- Mg3In2O6 (R3m): evGW@r2SCAN theoretical band gap Eg 3.62 eV